First-principles data

With HSE06, we obtain for a neutral missing boron atom (site 1 of 3) in Al2B5N7 (Cm) (pure-element reservoirs, 42-atom supercell) (remark: doubtful: it includes the strain energy of another functional's geometry) a defect formation energy of 7.72 eV. With HSE06, we obtain for RbKCdO2 (I4mm) a formation energy per atom of -1.05 eV/atom. Calculations on a neutral tungsten antisite on the molybdenum site in TaW3MoN5 (P3m1) (pure-element reservoirs, 40-atom supercell) with PBEsol yield a defect formation energy of 0.53 eV. Calculations on ScCuSe2 (P3m1) with PBEsol yield a formation energy per atom of -1.11 eV/atom. With r2SCAN, we obtain for the (100) surface of Cd5S3Se2 (Immm) (5.8 Å film) an average nearest-neighbor distance ⟨d_NN⟩ of 2.684 angstrom, a height difference between the highest and lowest nuclei in the film of 4.017 angstrom and a shortest interatomic distance of 2.623 angstrom. With PBEsol, we obtain for the (10-10) face of Pt3Ag2 (P-3m1) (thickness t = 9.5 Å) an electron work function of 4.95 eV. Calculations on the (11-20) surface of NiB4 (R-3m) (10.1 Å film) with r2SCAN yield a density of states within about 0.2 eV of the Fermi energy of 0.212 states/eV per atom. With PBEsol, we obtain for the (100) face of La2TaN3O (Immm) (thickness t = 4.0 Å) a surface formation energy of 1.01 J/m². Calculations on HfP2O6F2 (P-3m1) with r²SCAN+D3(BJ)-ATM yield a computed VBM–CBM gap of 5.49 eV. With BEEF-vdW, we obtain for Ti2IrRhCo2Al2 (P-4m2) a density of states within about 0.4 eV of the Fermi energy of 0.515 states/eV per atom, an electron spin polarization in an energy window around E_F of 44.82 % and a largest local magnetic moment (spin contribution) of 0.953 Bohr magnetons. With HSEsol, we obtain for a cobalt dopant on a nickel site (site 1 of 2) in Ni6AgIn4Bi (Imm2) (1-in-18 replacement) a density of states within about 0.4 eV of the Fermi energy of 0.333 states/eV per atom. With r2SCAN, we obtain for TaNbIn (I4mm) a lattice parameter along the a axis of 3.495 angstrom and a c-axis length of 9.445 angstrom. With r2SCAN, we obtain for a molybdenum dopant on a vanadium site in TiV2Co9 (P4/mmm) (1-in-8 replacement) a ΔE_sub of 0.63 eV. Calculations on the (100) face of MgCd2S3 (Cmc21) (thickness t = 6.1 Å) with r2SCAN yield an ionization potential (IP) of 6.49 eV. Calculations on BaSrCd2Cr4O16 (P-4m2) with DD-RSH-CAM yield a computed VBM–CBM gap of 5.53 eV. With r2SCAN, we obtain for Al2AsP (P4/mmm) a density of 3.880 g cm⁻³, an average nearest-neighbor distance ⟨d_NN⟩ of 2.575 angstrom, an average distance d_avg from As to the 6 nearest atoms of 2.576 angstrom and an average distance d_avg from P to the 6 nearest atoms of 2.576 angstrom. Calculations on a tin dopant on an antimony site in FrNa2SbS4 (I-42m) (1-in-4 replacement) with HSE12 yield a computed maximum gap around the Fermi energy of 2.903 eV, a net spin magnetic moment per cell of 1 Bohr magnetons and a largest local magnetic moment (spin contribution) of 0.150 Bohr magnetons. Calculations on a hydrogen dopant on a nitrogen site (site 2 of 3) in Nb4VN5 (P-6m2) (1-in-20 replacement) with HSE03 yield a density of states within about 0.4 eV of the Fermi energy of 0.180 states/eV per atom. Calculations on Ca3Au2AgIn3 (P-62m) with PBEsol yield a formation energy per atom of -0.60 eV/atom. Calculations on the neutral oxygen self-interstitial in K2Pb2O3 (I213) (28-atom supercell) with r2SCAN yield a largest displacement of a host atom of 0.321 angstrom. Calculations on TiNb10 (C2/m) with MACE-MPA-0 (machine-learned potential) yield a cell volume per atom of 18.2 Å³ per atom. Calculations on a two-dimensional crystal of 2H-NbTe2 (layer number N = 1) with HISS yield an electron work function of 5.27 eV. Calculations on V2MoS6 (C2/m) with r²SCAN+D3(BJ) yield a formation energy per atom of -0.99 eV/atom. Calculations on an yttrium dopant on a platinum site in fct CoPt (1-in-16 replacement) with MACE-MPA-0 (machine-learned potential) yield a ΔE_sub of 0.15 eV.